DFT results

With HSE06, we obtain for ordered CsNa$_{1.5}$Li$_{0.5}$As$_{0.5}$P$_{0.5}$ (Pm) a mean separation ⟨d⟩ between arsenic and its 6 closest neighbors of 2.906 Å and a mean separation ⟨d⟩ between phosphorus and its 6 closest neighbors of 2.886 Å.
Calculations on SrCaMgAsP (Cmc2$_1$) with r2SCAN yield a mean separation ⟨d⟩ between arsenic and its 6 closest neighbors of 2.950 Å.